formula	space group	system	functional	remark	result
a-In-Zn-O (In:Zn = 5:1) containing an Cl_i defect	-	at a site where it relaxes in charge state -1 to a chloride ion with Cl–In bond lengths of 2.57, 2.68 and 2.95 Å, Fermi level at the CBM, relative to ½Cl₂	r2SCAN meta-GGA	a learned potential made the glass; not checked against measurements; one site in one model	formation energy in charge state -1 0.08 eV
otherwise H-terminated Ge(001)-(2×1)	-	reaction SiH4(g) → SiH3* + H* (dissociative adsorption; SiH3 goes to the Ge atom and H to the Sn atom) at the two atoms of one dimer (bare Ge and bare Sn), 2.56 nm² surface cell	HSE06-D3(BJ)//r2SCAN+rVV10 with a ωB97M-V cluster correction	not checked against measurements	adsorption energy before reaction (negative if bound) -0.36 eV; ΔE_rxn from the separated reactants to the product -1.45 eV
SiPh(OMe)3 adsorbed on amorphous SiO2 with 4.1 OH per nm²	-	intact molecule, surface coverage 0.69 nm^-2	rev-vdW-DF2//r2SCAN+rVV10	the same calculation in r2SCAN+rVV10 missed its lab check; one small patch, and a learned potential made the glass; the surface is metastable, as it has a lower form	E_ads (negative for stable adsorption) -1.38 eV
electron attachment to an isolated SiF(NH₂) molecule with dissociation into neutral SiF and the NH₂⁻ anion	-	-	r2SCAN-D4//ωB97X-D3(BJ)	not checked against measurements	0 K thermochemical limit for the reaction 3.94 eV
ZnO	-	Zn-site Pd, spin magnetic moments of 3 and 2 μB in charge states +1 and 0, respectively	DD-r2SCAN	such values missed their lab check	vertical emission energy for radiative electron capture at charge state +1 1.00 eV; E_abs for electron photoemission to the conduction band from q = 0 (vertical) 2.65 eV; vertical emission energy for radiative capture of a hole by the defect in charge state 0 0.69 eV; Franck-Condon photoionization energy for hole release from charge +1 2.35 eV
InGaZnO₄ in the amorphous phase	-	Zn atom (bonded to 4 O; 3.59 Å from the defect) at interstitial H (charge -1; as H on metal; nearest metals Zn at 1.6 Å, Ga at 1.9 Å, Zn at 2.7 Å, Zn at 3.0 Å and Zn at 3.6 Å)	HSE06 on r2SCAN geometries	such values missed their lab check; a learned potential made the glass; usually not the lowest form at this charge	⁶⁷Zn quadrupolar coupling constant C_Q 21.0 MHz
Si2H6 adsorbed on bare Si(100), with buckled dimers (p(2×2))	-	coverage 0.85 per nm², reacted: split into 2 × SiH3 (on Si), 1 Si-Si bond opened	HSE06-D3//r2SCAN+rVV10	the same calculation in r2SCAN+rVV10 missed its lab check; other products may be lower	reactive chemisorption energy, gas-phase reference (negative = exothermic) -2.75 eV
intermediate in the aqueous cleavage of the Sn-N bond of Sn(OH)3-NHSn(OH)3 (a cluster model of the oxidised surface of a nitride of Sn) by HCl	-	3 further explicit waters, etchant at 1 mol/L, its parts already together, a path on which the metal first binds the new group; at this point: with the bond whole and a new group other than water on the metal	ωB97M-V/SMD//B3LYP-D4	-	Sn-N Wiberg bond order (bond to the leaving group) 0.42; partial charge on the central Sn from IAO population analysis 1.81 e; leaving N atom charge (IAO) -0.95 e; WBI of the newly formed Sn–Cl bond 0.63
reaction Ru(cymene)(chd)* → Ru(chd)* + cymene* on Ru(10-15)	-	chd: 1,3-cyclohexadiene, cymene: p-cymene	RPBE//rev-vdW-DF2	this method puts whole depositions too far uphill	reaction energy relative to isolated adsorbed species, without coadsorbate interactions -0.88 eV
gas-phase dissociative electron attachment e⁻ + RhMeF2 → RhMeF⁻ + F	-	-	ωB97M-V//ωB97X-D3(BJ)	not checked against measurements	0 K thermochemical limit for the reaction 1.93 eV
surface dissociation step SiH₂I₂* + * → SiHI₂* + H* on Co/Si-terminated CoSi(100)	-	-	r2SCAN+rVV10//rev-vdW-DF2	not checked against measurements; an adsorbate has partly split; the slab's lower magnetic state isn't used	reaction energy relative to isolated adsorbed species, without coadsorbate interactions -0.28 eV
Al2O3 on Al0.25Ga0.75N(0001)	-	O atom (bonded to 3 Al at 1.71 to 1.87 Å; 2.9 Å from the defect's centre; 5.1 Å into the amorphous Al2O3 from the interface at the Ga face (0001) of Al0.25Ga0.75N) at an O vacancy (charge +2; 4.8 Å into the amorphous Al2O3 from the interface at the Ga face (0001) of Al0.25Ga0.75N) in a stack	r2SCAN ΔSCF on HSE06 geometries	atoms' shifts narrowly missed their lab check; one small model of the interface; the glass has partly ordered; includes a wider rearrangement of the stack	O 1s chemical shift from the average binding energy in the bulk-like region of the amorphous Al₂O₃ in the absence of the defect 0.11 eV
gas-phase dissociative ionization e⁻ + AlCl2(NMe2) → AlCl(NMe2) + Cl⁺ + 2 e⁻	-	-	r2SCAN-D4//ωB97X-D3(BJ)	not checked against measurements	0 K thermochemical limit for the reaction 18.03 eV
tetragonal (P42/nmc) Hf0.5Zr0.5O2 with La on 6.25% of the cation sites, Ce on 3.12% of the cation sites and compensating vacancies on 1.56% of the O sites	-	stress-free, one quasi-random Zr15Hf14La2CeO63 cell	r2SCAN+rVV10	not checked against measurements	average ion-clamped dielectric constant ε_∞ 4.99
Al3Sc	Pm-3m	Ta migration by the vacancy mechanism, on Al's site, paired with a vacancy of Al	PBEsol on r2SCAN geometries	not checked against measurements	vacancy–solute binding energy, positive for attraction 0.10 eV
AlP	F-43m, no. 216	twin lamella with a thickness of 3d (d = interplanar spacing) on (111), for the two interfaces together	HSE06 on r2SCAN geometries	-	−eΔφ across the fault, going toward the cation face (φ = electrostatic potential) 0.072 eV